Computed values

in-plane Ir diffusion at the Rh(111)/TiN(111) coincidence interface (Ti-terminated TiN), matched at 16:13 surface cells, rotated by 13.9°, TiN strained by -0.4% and -0.4% by r2SCAN meta-GGA (remark: this method missed its lab check; an idealized interface) -> energy of substitutional Ir above the most favourable Ir configuration there 0.00 eV